Within r²SCANh, V3MoO6 (space group R3, rhombohedral) is found to have a maximum local magnetic moment of 1.55 μB, a Js of 0.00 T and a FM stabilisation energy against the most favourable competing order of -93 meV per magnetic atom.

K3NaFe2O8 (space group P-3m1, trigonal) was studied in DFT (r2SCAN), where its D_calc equals 2.92 g/cc, its formation energy with respect to competing phases equals -7 meV per atom and its cohesive energy (E_coh) equals 4.09 eV atom⁻¹.

LaIrGe3 (space group I4mm) was studied in DFT (r2SCAN), where its enthalpy of formation equals -0.8 eV atom⁻¹.

RbScSe2 (space group R-3m, rhombohedral) was studied in hybrid DFT (HSE06), where its calculated band gap equals 2.3 eV.

Within diffusion Monte Carlo on cohesion (with LDA's fixed nodes, against r²SCAN), NaBa3SbO6 (space group R-3c, rhombohedral) is found to have a change in cohesive energy on going from DFT to diffusion QMC of -0.03 eV atom⁻¹.

Sc4Ga2O9 (space group P21/c, monoclinic) was studied in DD-r²SCANH with spin-orbit coupling, where its offset of the lowest direct gap above the band gap computed with DD-r²SCANH equals 0.00 eV.

La4Sn3 (space group I-43d, cubic) was studied in r²SCAN+rVV10, where its D_calc equals 6.43 g/cc, its formation energy with respect to competing phases equals -20 meV per atom, its cohesive energy (E_coh) equals 4.81 eV atom⁻¹ and its DOS at the Fermi level equals 0.05 per eV per atom.

Within DFT (r2SCAN), V3Co20B6 (space group Fm-3m, cubic) is found to have a D_calc of 8.30 g/cc, a formation energy with respect to competing phases of 66 meV per atom, a cohesive energy (E_coh) of 5.21 eV atom⁻¹ and a DOS at the Fermi level of 0.79 per eV per atom.

NiMnF6 (space group R-3, rhombohedral) (start: r²SCAN) was studied in G0W0@r²SCAN, where its fundamental gap from single-shot GW on top of r²SCAN equals 3.82 eV, its minimum spin-conserving direct band gap (r2SCAN+G0W0) equals 4.26 eV, its splitting between majority- and minority-spin conduction band minima in r²SCAN-based G0W0 equals 0.41 eV and its spin splitting ΔE_VBM (G₀W₀/r²SCAN) equals 0.82 eV.

As measured, ZnS (F-43m) has a density of 4.09 g/cm³ (β, 300 K) and a cohesive energy of 609 kJ/mol (zinc blende). zincblende zinc sulphide was studied in r²SCAN+rVV10, where its D_calc equals 4.18 g/cc, its formation energy with respect to competing phases equals -571 meV per atom and its cohesive energy (E_coh) equals 3.35 eV atom⁻¹.

The (103) face of La2TiN3 (space group Immm, orthorhombic) was studied in DFT (r2SCAN), where its surface energy σ equals 0.6 J m⁻².

Within DFT (r2SCAN), the (101) face of Ba2HfTiO6 (space group P4mm, tetragonal) is found to have a surface energy σ of 1.3 J m⁻².

The (11-20) surface of HgZnSe2 (space group R3m) was studied in r²SCAN+rVV10, where its surface energy σ equals 0.4 J m⁻².

Within r²SCAN+U+rVV10, CrOF (space group Pmmn) is found to have a net spin moment of 0.0 μB/atom.

The (11-1) face of monoclinic magnesium nickel hydride (NM calculation) was studied in DFT (r2SCAN), where its surface energy σ equals 0.7 J m⁻².

RbCaI3 (space group Pnma) was studied in DFT (r2SCAN), where its shear modulus equals 7 GPa and its Young's modulus (Y) equals 18 GPa.

Within r²SCAN+rVV10, Ge5Te6 (space group R-3m) is found to have a cell volume per atom of 27 A^3/atom.

ScNb2O6 (space group P42/mnm, tetragonal) was studied in DFT (r2SCAN), where its maximum local magnetic moment equals 0.19 μB, its Js equals 0.00 T, its unsigned degree of spin polarisation at EF equals 0.00 % and its FM stabilisation energy against the most favourable competing order equals -12 meV per magnetic atom.

Within DFT (r2SCAN), Fe6Ga (space group C2/m) is found to have an enthalpy of formation of -0.1 eV atom⁻¹.

Within r²SCAN+U, orthorhombic yttrium orthoferrite is found to have a net spin moment of 0.0 μB/atom.

Na2SnSe3 (space group P21/c, monoclinic) was studied in r²SCAN+rVV10, where its net spin moment equals 0.0 μB/atom.

Within HSE06+D3, ordered CdSe0.5S0.5 (space group P-4m2, tetragonal) is found to have a HSE06 bulk modulus of 61 GPa, a shear modulus (HSE06) of 16 GPa, a Young's modulus calculated with HSE06 of 44 GPa, an average sound speed v_avg of 1.958 km s⁻¹ and a minimum single-crystal shear modulus G_min of 8.7 GPa.

The (310) surface of Ni2SiO4 (space group Fd-3m) was studied in r²SCAN+U, where its surface energy σ equals 1.9 J m⁻².

Within hybrid DFT (HSE06), Hf3O3N2 (space group Cmcm) is found to have a calculated smallest direct band-gap energy Eg,dir of 4.74 eV, a D_calc of 9.08 g/cc and a formation energy with respect to competing phases of 24 meV per atom.